Calculated properties

## BaY2TiO6 (space group C2/m)
r²SCAN results
formation energy per atom: -3.54 eV atom⁻¹